Compound	Space group	System	Theory	Result
GeBi₂Sb₂Te₇	P3̄m1	+3% uniaxial strain along [11-20]	rev-vdW-DF2	mean transverse strain ε_trans -0.965 %
lanthanum iron sulfide (LaFeS₃)	Pm3̄m	-	LDA	atomic volume 17.9 Å³/atom
strontium yttrium iron oxide (SrYFe₂O₅)	I4/mmm	-	PBE+U	unit-cell parameter a 5.531 angstrom; unit-cell parameter c 15.38 angstrom
aluminum phosphate (AlPO₄)	P3₁21	on the lattice of AlAsO4	PBE	average distance from each atom to its closest neighbor 1.575 angstrom; mean bond length between the P site and its 4 nearest neighbours 1.539 angstrom